Simulation summary

Task: estimate the r²SCAN with HSE06 band edges result for InGaAs2 (001) covered by ZrSi2 (remark: this method failed a lab check: a barrier's change between two contacts on one III–V crystal; this method failed a lab check: a barrier's change between two nitrides or other such compounds on Si or Ge).
Answer: electron barrier 0.152 eV and hole barrier 0.367 eV

Q: What does r²SCAN+rVV10 give for B2 VTc (100) with a bcc Na (100) overlayer, fit 2?
A: The work of separation is 1.17 J/m², the shortest distance across is 3.05 Å and the contact potential is -1.26 eV.

Q: What does r²SCAN+rVV10 give for tetragonal CuAl2 (101) with a cubic V3Sb (100) overlayer?
A: The work of separation is 3.49 J/m², the shortest distance across is 2.47 Å and the contact potential is -1.02 eV.

Q: What does r2SCAN give for Ca on CdS(10-10)?
A: The interface energy is -5.03 J/m².